Simulation summary

Q: What does r2SCAN give for MgZn3Al3 in P63/m, no. 176?
A: The average Bader volume of Mg is 6.1 Å^3, the average Bader volume of Zn is 19.9 Å^3 and the average Bader volume of Al is 15.7 Å^3.